CeCoO4 [I41/a]; r2SCAN+U; elastic shear modulus: 50 GPa; elastic modulus (E): 135 GPa
Rb4SeS3 [P31m]; r2SCAN+rVV10; elastic shear modulus: 8 GPa; elastic modulus (E): 21 GPa
Ag18AuHg3In6 [P63/m]; r²SCAN; elastic shear modulus: 19 GPa; elastic modulus (E): 54 GPa
ScAlTe3 [Cmc21]; r²SCAN; elastic shear modulus: 12 GPa; elastic modulus (E): 30 GPa
SrCaS2 [R-3m]; r²SCAN; elastic shear modulus: 38 GPa; elastic modulus (E): 94 GPa
CaBiZnVO6 [Pnma]; r²SCAN; elastic shear modulus: 34 GPa; elastic modulus (E): 90 GPa
Li4MgZr3N6 [R-3m]; r²SCAN; elastic shear modulus: 124 GPa; elastic modulus (E): 293 GPa
Mg3AlV8O16 [P-4m2]; r²SCAN; elastic shear modulus: 71 GPa; elastic modulus (E): 188 GPa
K2TaSe2 [P63/mmc]; r2SCAN+rVV10; elastic shear modulus: 10 GPa; elastic modulus (E): 27 GPa
Gd3Lu4ScH8O8 [P1]; r²SCAN; elastic shear modulus: 46 GPa; elastic modulus (E): 119 GPa
Ba2Cu3Ag14 [R-3m]; r²SCAN; elastic shear modulus: 27 GPa; elastic modulus (E): 73 GPa
Sr10Co4N9 [P4/n]; r²SCAN; elastic shear modulus: 28 GPa; elastic modulus (E): 71 GPa
Nb2WO8 [Pmn21]; r²SCAN; elastic shear modulus: 60 GPa; elastic modulus (E): 160 GPa
PbZn2Re2TeO14 [P-31c]; r2SCAN+rVV10; elastic shear modulus: 25 GPa; elastic modulus (E): 65 GPa
Pt9Al [P-62m]; GGA-PBEsol; elastic shear modulus: 70 GPa; elastic modulus (E): 193 GPa
Cu5O4(O2) [P-1]; r2SCAN+U+rVV10; elastic shear modulus: 53 GPa; elastic modulus (E): 141 GPa